ordered In$_{0.875}$Ga$_{0.125}$Se in P3m1, neutral In on the Se site (site 7 of 8), 48-atom supercell, referenced to the pure elements / rVV10 (remark: doubtful) / defect formation enthalpy ΔH$_{f}$ 2.5 eV